Simulation summary

HSE06 gives tetragonal GaAlCs2F8 [I4/mmm, No. 139] (remark: doubtful: it includes the strain energy of another functional's geometry) a mixing energy relative to CsAlF4 and CsGaF4 in the P4/mmm structure of 0.425 meV per atom.